Computed values

Ba2CdTeO6 [Fm-3m]
functional: PBE
density: 6.69 g/cm³
energy above competing phases: -46 meV/atom
cohesive energy: 4.46 eV/atom

Hf2Nb2S5 [P3m1]
functional: r2SCAN+rVV10
density: 7.46 g/cm³
energy above competing phases: 70 meV/atom
cohesive energy: 6.16 eV/atom
states at Fermi level: 0.24 per eV per atom

AlCo14Fe8Zr6 [Fm-3m]
functional: r2SCAN
density: 7.79 g/cm³
energy above competing phases: 93 meV/atom
cohesive energy: 5.07 eV/atom
states at Fermi level: 0.84 per eV per atom

vanadium pentoxide (V2O5) [Cc]
functional: r2SCAN
density: 2.26 g/cm³
cohesive energy: 5.80 eV/atom
lab value: V2O5 (Pmmn): density = 3.357 g/cm³, cohesive energy = 5.6292 eV per atom (0 K)

Cs3VO8C [Cm]
functional: r2SCAN+rVV10
density: 4.11 g/cm³
energy above competing phases: 45 meV/atom
cohesive energy: 4.76 eV/atom

HoKRb2F6 [Fm-3m]
functional: r2SCAN
density: 4.05 g/cm³
energy above competing phases: 29 meV/atom

Bi7Mg8Gd2 [R-3m]
functional: PBE
density: 6.49 g/cm³
energy above competing phases: 1 meV/atom
cohesive energy: 2.56 eV/atom
states at Fermi level: 0.54 per eV per atom

PdTi6Sb2 [P-62m]
functional: PBEsol
density: 6.69 g/cm³
states at Fermi level: 0.80 per eV per atom

potassium tetratungstate (K2W4O13) [P-1]
functional: r2SCAN+rVV10
density: 6.15 g/cm³
energy above competing phases: 1 meV/atom
cohesive energy: 6.20 eV/atom

BaSi3 [I4/mmm], NM calculation
functional: r2SCAN
density: 4.12 g/cm³
cohesive energy: 4.19 eV/atom
states at Fermi level: 0.32 per eV per atom

Ag2NaSI [Fmm2]
functional: r2SCAN+rVV10
density: 5.52 g/cm³
energy above competing phases: 59 meV/atom
cohesive energy: 2.99 eV/atom

CuTi2H2 [I4/mmm]
functional: r2SCAN+D3
density: 5.48 g/cm³
energy above competing phases: 57 meV/atom
states at Fermi level: 0.61 per eV per atom